Computed values

* aqueous conversion of [Hg(C2H3O2)2(H2O)4] (octahedral, singlet, ligand bound by 2 carboxyl O) to [Hg(C2H3O2)2(H2O)2] (seesaw, singlet, ligand bound by 2 carboxyl O), balanced by liquid water; ligand, in any protonation state: acetate: ωB97M-V/SMD//B3LYP-D4 with 12 explicit outer waters and a learned potential's vibrations (remark: not checked against measurements; unsure by about 10 kJ/mol) standard Gibbs free energy change at 25 °C 11.0 kJ mol⁻¹
* niobium disilicide in P6222, indium impurity atoms dissolved, chemical potentials bounded by the elemental phases or spontaneous vacancy formation, competing compounds not considered: RPBE on r2SCAN geometries (remark: not checked against measurements) equilibrium activation energy for diffusion by the interstitial mechanism, relative to its most stable site (Nb-rich limit) 5.58 eV, equilibrium activation energy for diffusion by the interstitial mechanism, relative to its most stable site (Si-rich limit) 4.79 eV
* interstitial H in amorphous In-Si-Zn-O with an In:Si:Zn atomic ratio of 3:1:2, structure 1, 145 atoms per cell: HISS (remark: a learned potential made the glass; the activation energy is too high, to judge by measurements on In-Ga-Zn oxides) minimax barrier for long-range diffusion starting at the lowest-energy site, charge state +1 1.38 eV
* interstitial O in the Cu(100) subsurface, weakest-bound O at 5.1 atoms/nm² (3/cell), most stable site at 2.15–4.3 Å depth, others still adsorbed: rev-vdW-DF2 (remark: this method missed its lab check on pure metals) energy relative to adsorbed O 1.76 eV
* α-Al2O3 in R-3c, C on O's site next to Ga on Al's site, charge 0, spin 1, about C1 symmetry, nucleus: Al with 5 O at 1.82 to 2.05 Å and 1 C at 2.13 Å, 2.13 Å from the atom with the most spin: DD-PBE0 on HSE06 geometries e²qQ/h of ²⁷Al 3.40 MHz, Voronoi spin population of the atom 0.067 electrons
* amorphous mixed oxide of indium, gallium and zinc in the atomic proportions 2:1:3, O atom (bonded to 3 In and 1 Zn; 2.61 Å from the defect) at an O vacancy holding one H (charge +1; as H on metal; the missing O was bonded to 3 In and 1 Zn; nearest metals In at 2.0 Å, In at 2.1 Å, Zn at 2.5 Å, In at 2.6 Å and Zn at 3.2 Å): r2SCAN meta-GGA (remark: not checked against measurements; a learned potential made the glass; without the cell's charged background, about 0.2 eV higher per unit of positive charge; with the core hole its sign may differ) O 1s XPS binding energy shift (initial-state approximation) referenced to the mean of all O sites in the defect-free film 0.42 eV, change in the atom's initial-state O 1s binding energy on introducing the defect 0.41 eV
* neutral Hf atom interacting with a neutral Tl atom in vacuum, lowest-lying state found, unrestricted orbitals: scalar-relativistic CCSD(T) (remark: less sure, as one determinant describes the pair poorly; unlike r2SCAN's) net number of unpaired electrons at 1.6 Å 1
* Cu2O(111) slab with 7.3 HCl per nm² adsorbed on its originally bare surface, periodic surface cell, 1.24 nm² in area: RPBE//r2SCAN+rVV10 (remark: a rebuilt layer, which a real surface needn't reach) vacuum-level shift ΔE_vac from the unmodified surface, with the slab-interior potential as reference 0.29 eV
* GaN(10-10) surface passivated with one fluorine atom on every top-layer gallium and one hydrogen atom on every top-layer nitrogen, etch step *GaF + *NH + HF(g) + H2O(g) → *GaF-F + *NH-H + H2O(g) (HF splitting its H-F bond over GaF and NH, with H2O as the proton's relay), simulation box with 0.99 nm² in-plane area: HSE06-D3(BJ)//r2SCAN+rVV10 (remark: not checked against measurements; a higher saddle may lie on the way; the saddle covers only a later part of the step; the saddle covers only part of the step) activation energy of the reverse reaction starting from the adsorbed products 0.45 eV
* amorphous mixed oxide of indium, gallium and zinc in the atomic proportions 2:1:1, O atom (bonded to 3 In and 1 Ga; 3.47 Å from the defect) at an O vacancy with one H 2.6 Å away (charge -1; as H on metal; the missing O was bonded to 3 In; the metals nearest to the vacant site are In at 1.7 Å, In at 1.8 Å, In at 2.3 Å, In at 3.1 Å and Ga at 3.4 Å): LAK on r2SCAN geometries (remark: such values missed their lab check; a learned potential made the glass; it may ionize in a larger cell; metals trap two of the electrons, and in HSE06 such forms are almost never as stable as charge +1) ¹⁷O NMR quadrupolar coupling parameter C_Q -1.33 MHz
* loss of one Cl from SiCl2OC(CH3)(CHC(CH3)(O))* to form SiClOC(CH3)(CHC(CH3)(O))* and Cl* on mixed Co/Si-terminated CoSi2(110): r2SCAN+rVV10//rev-vdW-DF2 (remark: not checked against measurements) reaction energy with each species adsorbed separately -0.02 eV
* gaseous CrOF, name: fluorooxochromium: binary-encounter-Bethe (BEB) theory on G0W0 levels//ωB97X-D3(BJ) (remark: not checked against measurements) Maxwellian electron-impact ionization rate coefficient at Te = 2 eV 9.1e-17 m³/s, Maxwellian electron-impact ionization rate coefficient at Te = 3 eV 8.5e-16 m³/s, Maxwellian electron-impact ionization rate coefficient at Te = 5 eV 6.2e-15 m³/s, Maxwellian electron-impact ionization rate coefficient at Te = 10 eV 3.6e-14 m³/s
* Ge DB (Ge_2Si back-bonded) near SiO2/relaxed Si0.25Ge0.75(001), 0.5 Å into the Si0.25Ge0.75 from interface 2, total charge -1, reaction: Ge-H + H in a bond of the channel → bare Ge + H2: r2SCAN + transition-state theory with a kT/h prefactor (remark: one path at one site in one model; the bonds that change differ from those named; the products have a lower arrangement; the same calculation in HSE06 missed its lab check) log10(k_reverse [s⁻¹]) at 125 °C, incl. ZPE 9.9, log10(k_reverse [s⁻¹]) at 400 °C, incl. ZPE 11.3
* gaseous MoOBr3, name: tribromooxomolybdenum: G0W0@ωB97X-D3(BJ)//ωB97X-D3(BJ) (remark: not checked against measurements) EB of occupied level 1 (numbered from the HOMO, degenerate levels grouped) 8.8 eV, EB of occupied level 2 (numbered from the HOMO, degenerate levels grouped) 10.6 eV, EB of occupied level 3 (numbered from the HOMO, degenerate levels grouped) 10.9 eV, EB of occupied level 4 (numbered from the HOMO, degenerate levels grouped) 11.0 eV, EB of occupied level 5 (numbered from the HOMO, degenerate levels grouped) 11.2 eV, EB of occupied level 6 (numbered from the HOMO, degenerate levels grouped) 11.8 eV
* amorphous Ga2O3, Ga atom (bonded to 5 O; 3.84 Å from the defect) at interstitial H (charge -1; as H on metal; nearest metals Ga at 1.5 Å, Ga at 2.6 Å, Ga at 2.6 Å, Ga at 2.7 Å and Ga at 3.4 Å): r2SCAN meta-GGA (remark: not checked against measurements; a learned potential made the glass; usually not the lowest form at this charge; without the cell's charged background, about 0.2 eV higher per unit of positive charge; with the core hole its sign may differ) Ga 1s XPS binding energy shift (initial-state approximation) referenced to the mean of all Ga sites in the defect-free film 0.06 eV, change in the atom's initial-state Ga 1s binding energy on introducing the defect -0.01 eV
* reaction Rh(acac)(cod)* + O* → Rh(CH3C(O)CHC(CH2)O)(cod)* + OH* on Rh(111) precovered with 7.6 O per nm², 1.57 nm² cell, acac: acetylacetonate, cod: 1,5-cyclooctadiene: r2SCAN+rVV10//rev-vdW-DF2 (remark: the same calculation in rev-vdW-DF2 missed its lab check on clean surfaces' barriers; the layer rearranges into a higher form than its reference, and a lower one may exist; the layer has a lower arrangement that the search missed; the search may have missed a lower arrangement of the layer; the slab's lower magnetic state isn't used) transition-state energy relative to the separately adsorbed reactants 1.40 eV
* InAlP2 in P-4m2, hafnium replacing aluminum: DD-RSH-CAM (remark: a lower state may be missing; a charge may not be stable; a further charge may be stable; this method missed its lab check) lowest stable defect charge state -1 e
* α-cristobalite SiO2(101) with 4.9 single silanols per nm², band of the O-H stretch of weakly hydrogen-bonded OH bonded to Si (the higher in wavenumber of 2 such; 2 modes per cell) at the reacting site before the step O-SiMe3* + BCl3 → O-BCl2* + SiMe3Cl (earlier: SiMe3(NMe2) binds at O-H and loses NMe2 as HNMe2), 1.6 nm² cell: r2SCAN+rVV10 (remark: such values missed their lab check in r2SCAN+rVV10) lowest harmonic frequency in the band 3743 cm-1, upper end of the band's harmonic frequency range 3760 cm-1
* wurtzite InN in P63mc, B on In's site, charge +1, 1 unpaired electron, B relaxed off the site: DFT (PBEsol) (remark: from a small supercell, whose images affect the defect strongly; the host's gap nearly or wholly closes in this functional; sensitive to a small gap between the defect's levels) on-site force constant of B along the softest direction 13.6 eV/Å², on-site IFC of B (intermediate axis) 22.5 eV/Å², on-site spring constant k_max of boron in the direction of greatest stiffness 22.7 eV/Å²
* the reaction Ir(EtCp)(chd)* → Ir(EtCp)* + chd* on Ir(211), chd: 1,3-cyclohexadiene: harmonic transition-state theory on rev-vdW-DF2 (remark: this method missed its lab check on barriers; an adsorbate's ring lies on the surface, and has nearly left its metal; no saddle was found on the path) base-10 logarithm of the forward reaction rate constant in s⁻¹ at 200 °C 6.0, base-10 logarithm of the forward reaction rate constant in s⁻¹ at 300 °C 7.5, base-10 logarithm of the forward reaction rate constant in s⁻¹ at 400 °C 8.5, log10 of the reverse rate coefficient in s⁻¹ per surface site at 300 °C, for unit coverages of the reacting species -5.8
* perovskite (CaTiO3)_8 cell with Gd occupying 2 of the Ca positions and 1 more left vacant, stress-free Pm cell, most stable ordering found, pseudocubic frame with a ≤ b ≤ c, single-domain state at 0 K, strain held fixed: DFT-LDA (remark: the same calculation in r2SCAN+rVV10 missed its lab check; the perovskite cell's tilts and polarity may come from its cation order; the cell is polar, so this may be a frozen ferroelectric's response; r2SCAN+rVV10 overestimates undoped CaTiO3's permittivity) effective k value along a over ±1 MV/cm 81.9, induced dipole moment per unit volume along a at 1 MV/cm 7.16 μC/cm², energy storage density (ESD) for a field of 1 MV/cm parallel to a 3.51 J/cm³
* monoclinic hafnium(IV) oxide in P21/c, silicon replacing hafnium adjacent to niobium replacing hafnium, spin magnetic moments of 1 and 0 μB in charge states +2 and +1, respectively: HSE06 hybrid DFT (remark: the same atoms are lower as another defect) generalized coordinate change ΔQ, charge states +2/+1 3.25 amu^½ Å, maximum atomic displacement between charge states +2 and +1 0.26 Å
* the aqueous cleavage of the Hf-N bond of HfF3-NHHf(OH)3 (a cluster model of the oxidised surface of a nitride of Hf) by HF, 3 further explicit waters, etchant at 1 mol/L, a path on which the metal first binds the new group: B3LYP-D4/C-PCM (remark: this method missed its lab check; the metal has fewer neighbors than in many solids, so may react far more easily than its film; the metal may hold too few waters; ωB97M-V's barriers on metals are below measured ones; forms with a further bridge, which can be much lower, were left out) Gibbs free energy rise ΔG (25 °C, between the two barrier-defining points of ωB97M-V) 60.8 kJ mol⁻¹
* amorphous In-Zn oxide (In:Zn = 2:1), O atom (bonded to 2 In and 2 Zn at 1.90 to 2.25 Å), defect-free, quenched sample 7: r2SCAN meta-GGA (remark: such values missed their lab check; a learned potential made the glass) ¹⁷O NMR quadrupolar coupling parameter C_Q 1.75 MHz, EFG tensor asymmetry 0.23